DFT results

Formula; Symmetry; Case; Theory; Remark; Result; experiment
NbAs (niobium arsenide); #187; -; PW91; -; density of states within about 0.2 eV of the Fermi level 0.199 states/eV per atom; -
yttrium aluminum oxide (Y3AlO6); #146; -; GGA-PBEsol; doubtful; hole mass (harmonic mean over directions) 2.139 m_e; -
lead calcium fluoride (PbCaF4); #166; -; PBE+D3(BJ); -; bulk modulus 72 GPa; -
ordered Sn0.125Ge0.875; #160; -1.5% biaxial strain in the (0001) plane; MACE-MPA-0 (machine-learned potential); -; "energy relative to the unstrained cell 4.810 meV/atom; mean in-plane stress, positive in tension -2.157 GPa"; -
hafnium zirconium titanium silicide (HfZrTi2Si4); #47; -; GGA-PBEsol; -; density of states within about 0.2 eV of the Fermi level 0.532 states/eV per atom; -
zinc-blende aluminum nitride; -; +2.25% biaxial strain in the (111) plane; PET-MAD-S 1.6 (machine-learned potential); -; "energy relative to the unstrained cell 15.31 meV/atom; mean in-plane stress, positive in tension 10.11 GPa"; -
TiSe (titanium monoselenide); #194; +1.2% biaxial strain in the (0001) plane; rev-vdW-DF2; -; "density of states within about 0.2 eV of the Fermi level 0.696 states/eV per atom; energy relative to the unstrained cell 2.485 meV/atom; mean in-plane stress, positive in tension 1.967 GPa"; -
magnesium chromium boride (Mg4Cr3B5); #12; -; GGA-PBE; -; "lattice constant a 10.05 Å; lattice constant b 4.148 Å; lattice constant c 9.303 Å; β of the conventional cell 118.7 °"; -
P2Te3; #62; -; PBE+D3(BJ); -; volume 25.5 Å³ per atom; -
zinc-blende GaSb; F-43m; -; HSE06; -; computed band gap 0.29 eV; band gap 0.72 eV (sphalerite, at Γ)
LiNbO2; P63/mmc; +1% biaxial strain in the (11-20) plane; GGA-PBEsol; -; strain normal to the (11-20) plane -0.363 %; -
monoclinic GaAlO3; C2/m; +5.4% shear strain between [001] and [010]; GGA-PBEsol; -; mean electron mass 0.32 electron masses; -